DFT results

| compound | symmetry | method | computed lowest direct bandgap [eV] |
|---|---|---|---|
| Bi2SiSe4 | R3m | HSE06 | 0.57 |
| HfIn2S3 | P2_1/m | HSE06 | 0.85 |